With HSE, we obtain for Mo$_{\mathrm{W}}^{0}$ (next to 3 As and 4 P) in W$_{2}$Mo$_{2}$P$_{5}$As$_{3}$ (Cm, #8) (36-atom supercell, referenced to the pure elements) (remark: doubtful: it includes the strain energy of another functional's geometry) a formation energy E$_{f}$ of -0.58 eV.

Calculations on V$_{\mathrm{Mg}}^{0}$ (next to 3 S and 1 Te) in ordered MgS$_{0.5}$Te$_{0.5}$ (R3m, #160) (64-atom supercell, referenced to the pure elements) with MACE-MPA-0 (machine-learned potential) yield a formation energy E$_{f}$ of 2.51 eV.

Calculations on V$_{\mathrm{Pd}}^{0}$ (site 2 of 4) in Pd$_{8}$AgZn$_{2}$ (C2/m, #12) (33-atom supercell, referenced to the pure elements) with PET-MAD-S 1.6 (machine-learned potential) yield a formation energy E$_{f}$ of 1.06 eV.

With GGA-PBEsol, we obtain for N$_{\mathrm{i}}^{0}$ in VNi$_{3}$Se$_{4}$ (P$\bar{4}$3m, #215) (32-atom supercell, referenced to the pure elements) a formation energy E$_{f}$ of 0.88 eV.

With r²SCAN, we obtain for H$_{\mathrm{i}}^{0}$ in AuCoO$_{2}$ (P6$_{3}$/mmc, #194) (32-atom supercell, referenced to the pure elements) a formation energy E$_{f}$ of 1.15 eV.

With r2SCAN+SOC, we obtain for a neutral Al vacancy (next to 2 As and 2 Sb) in Ga3Al3As2Sb4 (Pmm2) (24-atom cell, from the pure elements) (remark: doubtful: it includes the strain energy of another functional's geometry) a formation energy E$_{f}$ of 2.90 eV.

Calculations on a neutral W vacancy in W4Cr5 (I4/mmm) (27-atom cell, Cr-rich) with HSE (remark: doubtful: it includes the strain energy of another functional's geometry) yield a formation energy E$_{f}$ of 5.71 eV.

Calculations on V$_{\mathrm{Ca}}^{0}$ in BaCaGa$_{2}$Si$_{2}$ (P6$_{3}$/mmc, #194) (36-atom supercell, referenced to the pure elements) with LDA (remark: doubtful: it includes the strain energy of another functional's geometry) yield a formation energy E$_{f}$ of 2.86 eV.

With GGA-PBEsol, we obtain for H$_{\mathrm{i}}^{0}$ in wolframite-type FeNbO$_{4}$ (24-atom supercell, referenced to the pure elements) a formation energy E$_{f}$ of -0.57 eV.

With MACE-MPA-0 (machine-learned potential), we obtain for V$_{\mathrm{As}}^{0}$ (next to 4 Al) in InAl$_{5}$N$_{4}$As$_{2}$ (R3, #146) (48-atom supercell, referenced to the pure elements) a formation energy E$_{f}$ of 2.41 eV.

Calculations on a neutral Hg-on-Cd antisite in CdHgTe2 (P21/c) (32-atom cell, from the pure elements) with rVV10 yield a formation energy E$_{f}$ of 0.62 eV.

Calculations on V$_{\mathrm{Sr}}^{0}$ (18-fold site) in SrPt$_{5}$Sb (P$\bar{1}$, #2) (42-atom supercell, referenced to the pure elements) with HSE (remark: doubtful: it includes the strain energy of another functional's geometry) yield a formation energy E$_{f}$ of 4.28 eV.